First-principles data

| Crystal | Space group | System | Theory | Remark | Result |
|---|---|---|---|---|---|
| Li4Si2Se3S3 | P1, no. 1 | - | GGA-PBEsol | - | mean high-frequency relative permittivity 4.962; n_avg (long-wavelength limit, mean over directions) 2.228 |
| W3Ge | Pm-3n, no. 223 | neutral antisite Ge on the W sublattice, 32-atom cell, W-rich | HSE | doubtful: it includes the strain energy of another functional's geometry | formation energy E_f 0.86 eV |
| PtCd2Ag2 | Cm, no. 8 | - | GGA-PBEsol | - | volume 17.2 Å3/atom |
| Ti4Ag7Au | I4mm, no. 107 | - | PET-OMat-S (machine-learned potential) | - | ΔEf -0.07 eV/atom |